NiCo$_2$Al (space group P2$_1$/m, no. 11), at the lattice parameters of IrCo$_2$Ni / vdW-DF / computed E$_g$: 0.00 eV
Ni$_2$NbHf (space group P4/mmm, no. 123), at a pressure of 3 GPa / PBEsol / lowest ω$_{opt}$(Γ) (< 0 if imaginary): 100.9 1/cm
TiHfLaLiO$_6$ (space group F-43m, no. 216) / MACE-MPA-0 (machine-learned potential) (remark: without LO-TO splitting) / maximum zone-center phonon frequency (no LO-TO splitting): 871 1/cm
AlVAs2I2 (space group Amm2) / LDA / density of electronic states g(E) within roughly 0.4 eV on either side of the Fermi level: 0.606 states/eV per atom / largest atomic spin magnetic moment: 2.118 Bohr magnetons
Zr2AlBiTe2 (space group P-4m2) / MACE-MPA-0 (machine-learned potential) / heat of formation: -0.63 eV/atom
AlZn$_2$Ni$_3$ (space group P4/mmm, no. 123) / LDA / density of electronic states g(E) within roughly 0.2 eV on either side of the Fermi level: 0.496 states/eV per atom
RuCoNiAl3 (space group P3m1) / PBE / heat of formation: -0.65 eV/atom
Al$_3$TaTi$_2$ (space group Pmmm, no. 47), +3% biaxial strain parallel to (100) / PBEsol / cell parameter a: 2.770 angstrom / lattice parameter b: 4.178 angstrom / unit cell dimension c: 8.649 angstrom / crystallographic density D$_x$: 5.934 g/cm3 / mean NN distance: 2.770 angstrom / minimum distance from Ta to its nearest neighbors: 2.770 angstrom